{"compound": "MoSi2", "space_group": "No. 139", "system": "cleavage through a sheet of interstitial H in the (001) plane, C11b, H areal density 2.44 atoms/nm², i.e. 1 per 4 primitive cells of the cleavage plane, no net charge, cleavage between layers separated by 1.33 Å, symmetric Si termination", "method": "PBEsol on rescaled r²SCAN geometries", "remark": "not checked against measurements", "change in the rigid work of separation per H atom (from the pure crystal's) [eV]": -0.45, "peak traction (in rigid separation, estimated at r2SCAN's peak opening) [GPa]": 35.4, "relative change in the peak traction (from the pure crystal's, estimated at r2SCAN's peak opening) [%]": -1.2}